Computed values

Formula & System & Functional & Remark & Average net atomic charge (Bader) per O atom bonded to it before the recoil is applied [e] \\
\hline
rearranged form of bare β-Ga2O3(010), then modified (O replaced by 2 Cl: 0.7 per nm²) & recoil ejection of GaCl from the surface, outward-normal kick to the whole GaCl group incl. shared ligands, 3 Ga-O and 1 Cl-Ga bonds to the surface, Ga 0.93 Å below the highest atom, 1.37 nm² cell, 0 K & r²SCAN & - & -1.23 \\
rearranged form of amorphous Al2O3 with F, then modified (O replaced by 2 F: 1.8 per nm²) & recoil ejection of AlF from the surface, outward-normal kick to the whole AlF group, 1 Al-O and 3 Al-F bonds to the surface, Al 1.46 Å below the highest atom, 1.11 nm² cell, 0 K & r²SCAN & a learned potential made the glass & -1.62 \\